First-principles data

Crystal  Symmetry  Functional  Remark  Electron effective mass [electron masses]
HfSnTe₄  I4̄, no. 82  LMBJ  -  0.56
RhTeY  F4̄3m, no. 216  DFT-HSE06  -  0.18
Al₂AsP  R3m, no. 160  DFT (LDA)  -  0.32
Cu₃NbS₃Se  R3m, no. 160  DFT-r2SCAN  -  1.17
As₂In₅P₃  C2, no. 5  DFT-r2SCAN  -  0.05
Pb₆SSe₅  C2/m, no. 12  DFT (LDA)  doubtful  0.12
H₅K₂Na₃  C2/m, no. 12  DFT-r2SCAN  -  0.57
CeSn3O8  Pm-3m  DFT-PBEsol  -  0.17
BaLaNO  R3m  AM05  -  0.58
Ge₂PbSi₈Sn  P1, no. 1  TASK  -  0.21
HgOScSe  C2/m, no. 12  TM  -  1.09
Na₂Se₅  C2/m, no. 12  DFT-r2SCAN  -  0.26
NbOIBr  P1  r²SCAN+D3(BJ)  -  1.01
BiI₃Zn₃  Pm, no. 6  PBEsol+U  -  0.07
Ca₂GeO₄  Fddd, no. 70  DFT-PBEsol  -  0.42
GeMg₂O₄Zn  Pmm2, no. 25  DFT-HSE06  -  0.40